Crystal & Space group & Case & Functional & Remark & Result \\
\hline
CH$_{3}$N(CH$_{3}$)CHC(CH$_{2}$)O on Ni-terminated δ-Ni$_{2}$Si(100), indexed with b < a < c & - & - & RPBE//rev-vdW-DF2 & the same calculation in rev-vdW-DF2 missed its lab check & formation energy relative to CH$_{4}$(g), H$_{2}$O(g), NH$_{3}$(g) and H$_{2}$(g) 6.73 eV \\
interstitial F in amorphous In-Zn oxide (In:Zn = 1:1) & - & at a site where it rests at charge -1 as a fluoride ion, with F bonded to In at 2.12 Å, Zn at 2.27 Å, Zn at 2.38 Å, Fermi level at the conduction band minimum, against ½F2 & r2SCAN & a learned potential made the glass; not checked against measurements; one site in one model & defect formation energy, q = -1 -3.07 eV \\
Ta(CH$_{3}$OH)(CH$_{3}$O)$_{2}$(NH) adsorbed on the N termination of epsilon-TaN(10$\bar{1}$1) & - & - & RPBE//rev-vdW-DF2 & the same calculation in rev-vdW-DF2 missed its lab check & formation energy relative to Ta(s), CH$_{4}$(g), H$_{2}$O(g), NH$_{3}$(g) and H$_{2}$(g) -0.21 eV \\
CH3CHCHC adsorbed on Al-terminated Al3Ti(110) & - & - & RPBE//rev-vdW-DF2 & the same calculation in rev-vdW-DF2 missed its lab check & E$_{form}$ using CH$_{4}$ gas and H$_{2}$ gas as references 5.11 eV \\
CH$_{3}$C(CH$_{2}$)O on Cu(111) & - & - & optB88-vdW//rev-vdW-DF2 & the same calculation in rev-vdW-DF2 missed its lab check & formation energy relative to CH$_{4}$(g), H$_{2}$O(g) and H$_{2}$(g) 2.81 eV \\
CH$_{3}$CCHC(C)O on Mo(321) & - & - & r2SCAN+rVV10//rev-vdW-DF2 & the same calculation in rev-vdW-DF2 missed its lab check & formation energy relative to CH$_{4}$(g), H$_{2}$O(g) and H$_{2}$(g) 3.55 eV \\
Zn(hfac) adsorbed on Rh(111) & - & hfac: hexafluoroacetylacetonate & rev-vdW-DF2 & this method missed its lab check & formation energy relative to Zn(s), H$_{2}$O(g), CH$_{4}$(g), HF(g) and H$_{2}$(g) 7.65 eV \\
SiCl2I adsorbed on Si-terminated C54-TiSi2(111) & - & - & RPBE//rev-vdW-DF2 & the same calculation in rev-vdW-DF2 missed its lab check & formation energy relative to HCl(g), SiH$_{4}$(g), HI(g) and H$_{2}$(g) -2.13 eV \\
CoH(PF$_{2}$)(ads) on CoAl(110) with Al/Co termination & - & - & rev-vdW-DF2 & this method missed its lab check; some starts fell apart, so it may be short-lived & formation energy w.r.t. Co(s) + HF(g) + PH$_{3}$(g) + H$_{2}$(g) -2.03 eV \\
CH₃N(C)CH₂CNC(ads) on Co(0001) & - & - & optB88-vdW//rev-vdW-DF2 & the same calculation in rev-vdW-DF2 missed its lab check & formation energy relative to CH$_{4}$(g), NH$_{3}$(g) and H$_{2}$(g) 6.72 eV \\
cyclo[CCHCHCHCHCH] adsorbed on N/Ti-terminated TiN(100) & - & - & optB88-vdW//rev-vdW-DF2 & the same calculation in rev-vdW-DF2 missed its lab check & E$_{form}$ using CH$_{4}$ gas and H$_{2}$ gas as references 6.39 eV \\
CH2N adsorbed on Pt(111) & - & - & rev-vdW-DF2 & this method missed its lab check & formation energy relative to CH$_{4}$(g), NH$_{3}$(g) and H$_{2}$(g) 1.45 eV \\
SiI$_{2}$N(CH$_{3}$)$_{2}$ adspecies on the Si termination of tetragonal MoSi$_{2}$(112) & - & - & optB88-vdW//rev-vdW-DF2 & the same calculation in rev-vdW-DF2 missed its lab check & formation energy relative to CH$_{4}$(g), NH$_{3}$(g), SiH$_{4}$(g), HI(g) and H$_{2}$(g) -1.98 eV \\
interstitial chlorine in low-density amorphous InGaZnO$_{4}$ (4.75 g/cm³) & - & averaged over sites, E$_{F}$ = CBM, ½Cl$_{2}$ reference & r2SCAN & a learned potential made the glass; not checked against measurements & defect formation energy, q = -1 -1.88 eV \\
Ir(cyclo[CCHCHCHCH])(CO)2 adsorbed on Al/Ir-terminated IrAl(110) & - & - & r2SCAN+rVV10//rev-vdW-DF2 & the same calculation in rev-vdW-DF2 missed its lab check & formation energy w.r.t. Ir(s) + CH$_{4}$(g) + H$_{2}$O(g) + H$_{2}$(g) 8.82 eV \\
Hf(HN(CH3)2)(N(CH3)2)3(NH) adsorbed on Hf/N-terminated HfN(100) & - & - & rev-vdW-DF2 & this method missed its lab check; the program warned about an electronic state & formation energy w.r.t. Hf(s) + CH$_{4}$(g) + NH$_{3}$(g) + H$_{2}$(g) 0.89 eV \\
CH3C(O)CHC(CH2)O adsorbed on Si-terminated NiSi2(111) & - & - & optB88-vdW//rev-vdW-DF2 & the same calculation in rev-vdW-DF2 missed its lab check & formation energy relative to CH$_{4}$(g), H$_{2}$O(g) and H$_{2}$(g) 4.03 eV \\
an O vacancy near the interface of Al2O3 on Al0.25Ga0.75N(0001) & - & 4.8 Å into the amorphous Al2O3 from interface 1, the Ga face, (0001), of Al0.25Ga0.75N against Al2O3, at a site bonded to 3 Al, Fermi level at the VBM of Al0.25Ga0.75N, against O2 molecules & HISS & one site in one model; not checked against measurements & formation energy (q = +1) 3.78 eV; formation energy (q = 0) 6.90 eV \\
pentatitanium trisilicide & P6$_{3}$/mcm & V$_{Ti}^{0}$ center & optB86b-vdW on r2SCAN geometries & not checked against measurements & E$_{form}$ vs. elemental bulk Ti 2.82 eV \\
O$_{2}$ interstitial in amorphous Ga-Zn oxide with a cation ratio of Ga:Zn = 1:5 & - & at a site beside a void where it rests at charge 0 as a triplet O2 molecule, with O bonded to Zn at 2.29 Å, and O bonded to Zn at 2.44 Å, Fermi level at the conduction band minimum, against O2 gas & DD-PBE0 & a learned potential made the glass; not checked against measurements, and a related check on crystals missed; without dispersion; one site in one model & defect formation energy, q = 0 1.32 eV; defect formation energy, q = -1 0.01 eV \\
CH$_{3}$CC* on Al-terminated θ-CuAl$_{2}$(001) & - & - & r2SCAN+rVV10//rev-vdW-DF2 & the same calculation in rev-vdW-DF2 missed its lab check; the surface itself rearranges & E$_{form}$ using CH$_{4}$ gas and H$_{2}$ gas as references 4.10 eV \\
CHNH adsorbed on Si-terminated IrSi(011) (axes b < a < c) & - & - & optB88-vdW//rev-vdW-DF2 & the same calculation in rev-vdW-DF2 missed its lab check & formation energy relative to CH$_{4}$(g), NH$_{3}$(g) and H$_{2}$(g) 0.88 eV \\
CH$_{2}$NH$_{2}$ adsorbate on CoSi$_{2}$(111), Si-terminated & - & - & rev-vdW-DF2 & this method missed its lab check & formation energy relative to CH$_{4}$(g), NH$_{3}$(g) and H$_{2}$(g) 0.79 eV \\
CH$_{3}$CH(CH$_{3}$)NC(CH$_{2}$)NCH(CH$_{3}$)CH$_{3}$(ads) on NiSi(111) with Ni/Si termination & - & - & rev-vdW-DF2 & this method missed its lab check & formation energy relative to CH$_{4}$(g), NH$_{3}$(g) and H$_{2}$(g) 5.33 eV \\